crystal; symmetry; case; functional; remark; ΔEf [eV]
Mg3Y3PtCuZn; P3, #143; neutral Y-on-Mg antisite defect, 27-atom host supercell, chemical potentials taken from the elemental phases; HSE06; doubtful: it includes the strain energy of another functional's geometry; 0.57
Tl2PdClBr3; Amm2, #38; neutral Tl vacancy, 28-atom host supercell, chemical potentials taken from the elemental phases; r²SCAN; -; 2.47